First-principles data

Within r²SCAN+rVV10+SOC, LaIn2N3 (space group P-3m1) is found to have a lowest optical-branch frequency at the BZ center (negative for an imaginary mode) of 73.44 cm⁻¹.
Within optB88-vdW, ZnSnAs2 (space group P-4m2) is found to have a lowest optical-branch frequency at the BZ center (negative for an imaginary mode) of 65.02 cm⁻¹.
Within LDA, ordered In0.25Ga0.25Al0.5N (space group I-4) (+2.4% uniaxial strain along [100]) is found to have a lowest optical-branch frequency at the BZ center (negative for an imaginary mode) of 179.8 cm⁻¹, an average ε∞ of 5.545 and an isotropically averaged refractive index n(λ → ∞) of 2.355.
ordered AlSe0.5S0.5 (space group P-6m2) was studied in PBE+D3(BJ), where its lowest optical-branch frequency at the BZ center (negative for an imaginary mode) equals 25.53 cm⁻¹.
Within r2SCAN, Na2ZnHfO4 (space group C2/m) (+2.4% shear strain between [010] and [100]) is found to have a lowest optical-branch frequency at the BZ center (negative for an imaginary mode) of 107.5 cm⁻¹.
Within MACE-MPA-0 (machine-learned potential), Ba2PbZrO6 (space group P4/mmm) is found to have a lowest optical-branch frequency at the BZ center (negative for an imaginary mode) of 62.80 cm⁻¹.
Within PBEsol, MgCu2-type ZrV2 (+2.4% biaxial strain in the (001) plane) is found to have a lowest optical-branch frequency at the BZ center (negative for an imaginary mode) of 92.21 cm⁻¹.
ordered AlP0.6As0.4 (space group I-4m2) (-2.25% biaxial strain in the (110) plane) was studied in PBEsol, where its lowest optical-branch frequency at the BZ center (negative for an imaginary mode) equals 77.17 cm⁻¹.
Within SevenNet-0 (machine-learned potential), MoRhCo2 (space group P3m1) is found to have a lowest optical-branch frequency at the BZ center (negative for an imaginary mode) of 52.37 cm⁻¹.
GaY3N4 (space group P-43m) was studied in PET-OMat-S (machine-learned potential), where its lowest optical-branch frequency at the BZ center (negative for an imaginary mode) equals 141.8 cm⁻¹.
Within r²SCAN+SOC, CsKPdBr4 (space group Pmmm) is found to have a lowest optical-branch frequency at the BZ center (negative for an imaginary mode) of 50.80 cm⁻¹.
copper indium telluride (CuInTe2) (space group R-3m) was studied in PBEsol, where its lowest optical-branch frequency at the BZ center (negative for an imaginary mode) equals 55.46 cm⁻¹.
Ga2AlAs2Sb (space group Imm2) was studied in r2SCAN, where its lowest optical-branch frequency at the BZ center (negative for an imaginary mode) equals 66.88 cm⁻¹.
Within MACE-MPA-0 (machine-learned potential), ordered Hf0.25Zr0.75N (space group Cmmm) is found to have a lowest optical-branch frequency at the BZ center (negative for an imaginary mode) of 96.95 cm⁻¹.
Within PBEsol+U, anti-ReO3 copper nitride is found to have a lowest optical-branch frequency at the BZ center (negative for an imaginary mode) of 94.56 cm⁻¹.
ZrNbTi2Si4 (space group Pmm2) was studied in PET-MAD-S 1.6 (machine-learned potential), where its lowest optical-branch frequency at the BZ center (negative for an imaginary mode) equals -59.03 cm⁻¹.
lead zirconate (PbZrO3) (space group Amm2) (at 6 GPa) was studied in PBEsol, where its lowest optical-branch frequency at the BZ center (negative for an imaginary mode) equals -68.15 cm⁻¹.
ScBi2AlO6 (space group R3) was studied in SevenNet-l3i5 (machine-learned potential), where its lowest optical-branch frequency at the BZ center (negative for an imaginary mode) equals 76.77 cm⁻¹.
PbHgSTe (space group R3m) was studied in PBE, where its lowest optical-branch frequency at the BZ center (negative for an imaginary mode) equals 12.38 cm⁻¹.
Within PBE+D3(BJ), GaS (space group P-6m2) is found to have a lowest optical-branch frequency at the BZ center (negative for an imaginary mode) of 26.05 cm⁻¹ and an average ε∞ of 6.588. Experiment gives GaS (hexagonal, P63/mmc) an electronic permittivity of 6.7 (in the basal plane).
TaNbTi2Al12 (space group Pmmm) was studied in PET-OMat-S (machine-learned potential), where its lowest optical-branch frequency at the BZ center (negative for an imaginary mode) equals 130.8 cm⁻¹.
Within PET-OMat-S (machine-learned potential), ordered Nb0.8Ta0.2N (space group C2/m) is found to have a lowest optical-branch frequency at the BZ center (negative for an imaginary mode) of 38.54 cm⁻¹.
Ag2S (space group Cmcm) (+2.4% biaxial strain in the (100) plane, other dimensions held) was studied in PBEsol, where its lowest optical-branch frequency at the BZ center (negative for an imaginary mode) equals 27.30 cm⁻¹.
Within PBEsol, defect chalcopyrite zinc indium telluride is found to have a lowest optical-branch frequency at the BZ center (negative for an imaginary mode) of 48.94 cm⁻¹.